Calculations on tetragonal Sc<sub>2</sub>SbO<sub>2</sub> (I4/mmm) with DFT-PBEsol yield a resistivity times mean free path, ρλ (along c) of 2238 10⁻¹⁶ Ω m².